Calculated properties

compound; space group; case; method; remark; result
Y3PtAl3Ge2; P-62m; neutral Al-on-Ge antisite, 27-atom cell, from the pure elements; SevenNet-l3i5 (machine-learned potential); -; energy of formation 0.9 eV
MnBiSe2Br(010) slab; Pnma, no. 62; 8.0 Å film; r2SCAN; not the ground state; γ_surf 0.3 J/m2
Ba6RhPd2Au; R3, no. 146; -; r2SCAN; -; "unit cell dimension a 7.932 Å; unit cell dimension c 21.54 Å"
SnGe6Si; P3m1, no. 156; Ge-site As (site 8 of 12), 1 in 36; vdW-DF2; -; substitution energy E_sub 0.1 eV
Ta2Nb2Mn(110) slab; I4/mmm, no. 139; 8.9 Å film; PBEsol; -; density of states within about 0.2 eV of the Fermi energy 1.086 states/eV per atom
chalcopyrite MgGeP2; -; Mg-site Ag, 6.25% Ag; DD-r2SCANH; doubtful; total spin magnetic moment of the cell 1 μ_B
Mg6AuBi2(10-10) slab; P-62m, no. 189; 6.6 Å film; HISS; doubtful; work function Φ 4.0 eV
La2Zn4GaAl3; P-4m2, no. 115; neutral Zn-on-La antisite defect, 30-atom cell; r2SCAN; -; "mean radial displacement of the defect's first coordination shell (positive outward) 0.002 Å; greatest distance moved by any host atom 0.138 Å"